First-principles data

Formula  Space group  System  Theory  Remark  Result
α-TiAu  -  biaxially strained by -1% in the (001) plane  HSE06  -  density of states within about 0.2 eV of the Fermi level 0.375 states/eV per atom; mean Fermi velocity 5.996 10⁵ m/s
Sc2InS  R-3m  +3% uniaxial strain along [1-100], other dimensions held  PBEsol  -  density of states within about 0.2 eV of the Fermi level 0.502 states/eV per atom; mean Fermi velocity 3.960 10⁵ m/s; energy relative to the unstrained cell 7.609 meV/atom; uniaxial stress, positive in tension 3.844 GPa
β-MoB  Cmcm  uniaxial strain ∥ [010]: -0.8%  r²SCAN+D3(BJ)-ATM  doubtful: the k-mesh, or the interpolation on it, may be too coarse  density of states within about 0.2 eV of the Fermi level 0.417 states/eV per atom; mean Fermi velocity 6.045 10⁵ m/s
CaCuBi  F-43m  -  PBEsol  -  density of states within about 0.2 eV of the Fermi level 0.074 states/eV per atom; shear modulus (Hill average) 34.27 GPa; Young's modulus (Hill average) 85.07 GPa; energy relative to the P63/mmc structure -4.77 meV/atom; Poisson's ratio (Hill average) 0.241; longitudinal speed of sound in a polycrystal 3.711 km/s
h-TiAl2  -  +2.25% biaxial (100) strain at constant perpendicular cell length  vdW-DF2  -  density of states within about 0.2 eV of the Fermi level 0.481 states/eV per atom; energy relative to the unstrained cell 11.51 meV/atom; mean in-plane stress, positive in tension 4.617 GPa
MnFe2Pt2Pd  P4/mmm  lattice parameters set to MnFe2Pt2Ni values  PBEsol  -  density of states within about 0.2 eV of the Fermi level 0.879 states/eV per atom; spin polarisation near the Fermi level -10.71 %; largest spin moment on one atom 3.271 μB
CoPd2PtS6  R-3  -  r2SCAN  -  density of states within about 0.2 eV of the Fermi level 0.487 states/eV per atom
Rh3Ni2Cu  P3m1  -  vdW-DF  -  density of states within about 0.2 eV of the Fermi level 1.477 states/eV per atom; spin polarisation near the Fermi level -17.44 %; largest spin moment on one atom 0.728 μB
Cu  -  uniaxial strain ∥ [001]: +3%  HLE17  -  density of states within about 0.2 eV of the Fermi level 0.252 states/eV per atom; mean Fermi velocity 13.12 10⁵ m/s
W6NiGa  Pm-3  +3.6% biaxial (110) strain at constant perpendicular cell length  PBEsol  -  density of states within about 0.2 eV of the Fermi level 0.625 states/eV per atom; energy relative to the unstrained cell 71.06 meV/atom; mean in-plane stress, positive in tension 19.67 GPa
YAg2Ga2  I4/mmm  -  HSE06  -  density of states within about 0.2 eV of the Fermi level 0.388 states/eV per atom
IrNi5CuPd  Immm  -  SOGGA  -  density of states within about 0.2 eV of the Fermi level 1.499 states/eV per atom; spin polarisation near the Fermi level -36.57 %; largest spin moment on one atom 0.442 μB